Within DFT (r2SCAN), a (10$\bar{1}$0) slab of hexagonal N$_3$Ti$_4$Zn (P6$_3$/mmc) is found to have a surface energy γ of 1.78 J m-2.
Within r2SCAN+rVV10, the (201) surface of U2C2Se (C2/c) is found to have a surface energy γ of 1.38 J m-2.